First-principles data

Formula; Space group; Case; Functional; Remark; Result
monoclinic MgCu2SiS2Te2; C2, monoclinic; -; EV93; -; "mean electronic relative permittivity 7.851; long-wavelength refractive index (mean over directions) 2.802"
tetragonal ZnNiGaAl; P4mm, tetragonal; -; HSE; -; bulk modulus 112 GPa
rhombohedral WTi2VC4; R3m, rhombohedral; -; TM; doubtful: it includes the strain energy of another functional's geometry; energy of formation -0.61 eV per atom
Cu2SnCl6; R3; +1.5% biaxial strain in the (0001) plane; r2SCAN+D3(BJ); -; strain normal to the (0001) plane -0.694 %
orthorhombic ScTaO4; Pnc2, orthorhombic; -; GGA-PBEsol; -; "hole mass (harmonic mean over directions) 2.479 m_e; shear modulus (Hill average) 74.53 GPa; Young's modulus (Hill average) 196.6 GPa; Poisson's ratio (Hill average) 0.319; longitudinal speed of sound in a polycrystal 6.353 km/s"
trigonal BaSrAlGa3O8; P3, trigonal; -; r²SCAN; -; "density 4.884 g/cm³; mean distance to the nearest neighbour 1.936 Å; lattice constant a 5.353 Å; lattice constant c 8.069 Å; mean distance from Al to its 4 nearest neighbours 1.762 Å; mean distance from Ga to its 4 nearest neighbours 1.838 Å"
orthorhombic Ba2SiGe; Amm2, orthorhombic; -; GGA-PBEsol; -; "longitudinal speed of sound in a polycrystal 3.431 km/s; transverse speed of sound in a polycrystal 1.921 km/s; elastic Debye temperature 203.1 K"
tetragonal Ca3BeN2O; P4/mmm, tetragonal; -; RPA@r2SCAN; -; energy of formation -1.68 eV per atom